DFT results

Mg2CaPN (Imma, No. 74); DFT-r2SCAN; net magnetic moment 0.0 μB per atom
Bi2TeS2 (P321); rev-vdW-DF2; net magnetic moment 0.0 μB per atom
lithium strontium bismuth telluride LiSr4BiTe3 (Pmmn, No. 59); DFT-r2SCAN; net magnetic moment 0.0 μB per atom
AgGe3Te4 (Pm, No. 6); r2SCAN+rVV10; net magnetic moment 0.0 μB per atom
potassium gallium hydride KGaH3 (P2_1/c, No. 14); DFT-r2SCAN; net magnetic moment 0.0 μB per atom
UO2(SeO3) (uranyl selenite) (C2/c, No. 15); r2SCAN+D4; net magnetic moment 0.0 μB per atom
ZrMo2O6 (P21/c); DFT-r2SCAN; net magnetic moment 0.0 μB per atom
terbium iron silicide TbFeSi (P4/nmm, No. 129); DFT-PBEsol (remark: 4f moments left out); net magnetic moment 0.0 μB per atom [experimental value: saturation moment per atom = 1.37 μB (PbFCl type)]
TaHf3NaC3S2 (R3m, No. 160); DFT-r2SCAN; net magnetic moment 0.0 μB per atom
platinum aluminum oxide PtAlO4 (Cmmm, No. 65); DFT-r2SCAN; net magnetic moment 0.0 μB per atom
bismuth vanadium sulfide BiVS3 (Pnma, No. 62); r2SCAN+rVV10; net magnetic moment 0.4 μB per atom
LiAlGeSe4 (I-4); r2SCAN+rVV10; net magnetic moment 0.0 μB per atom
Co9Ge (Cmmm); DFT-r2SCAN; net magnetic moment 1.6 μB per atom
rhodium palladium silicide RhPdSi (F-43m, No. 216); DFT-r2SCAN; net magnetic moment 0.0 μB per atom
Si5O25As6 (R-3, No. 148); r2SCAN+rVV10; net magnetic moment 0.0 μB per atom
NaYSiO4 (sodium yttrium orthosilicate) (Pnma, No. 62); DFT-HSE06; net magnetic moment 0.0 μB per atom